{"compound": "Hf2SrBaO6", "space_group": "Fm-3m, #225", "system": "+1.5% biaxial strain in the (001) plane", "method": "HSE06@PBE", "computed electronic band gap [eV]": 5.32}